DFT results

Within PBEsol at r2SCAN's lattice, a substitutional P impurity at the O site in IGZO (InGaZnO₄) in P2/m, monoclinic (row-type Ga/Zn arrangement, net charge +1, symmetry strictly C1 but almost Cs) (remark: the structure may be metastable in r2SCAN) is found to have a bond length r(P–O) in the defect centre of 1.710 Å.